Simulation summary

[ωB97X-D3(BJ)] gaseous NiH(dmamp)⁺, doublet, cation of: (1-dimethylamino-2-methyl-2-propoxo)hydridonickel: Hirshfeld charge on Ni = 0.51 e, Hirshfeld atomic charge of the terminal H on the Ni centre = 0.05 e, Hirshfeld charge on the 1-dimethylamino-2-methyl-2-propoxo ligand = 0.44 e, Hirshfeld Nα − Nβ for the Ni atom = 1.01, Hirshfeld ρs of the terminal H at the central Ni = -0.05, Hirshfeld spin population on the 1-dimethylamino-2-methyl-2-propoxo ligand = 0.03
[ωB97X-D3(BJ)] gaseous Ni(allyl)(hfac)⁻, doublet, anion of: (allyl)(hexafluoroacetylacetonato)nickel: Hirshfeld charge on Ni = 0.20 e, stockholder (Hirshfeld) charge of the coordinated allyl = -0.11 e, summed Hirshfeld atomic charges of the hexafluoroacetylacetonato ligand = -1.09 e, Hirshfeld Nα − Nβ for the Ni atom = 0.02, Hirshfeld spin (nα − nβ) on the allyl ligand = -0.01, hfac ligand Hirshfeld spin population = 0.98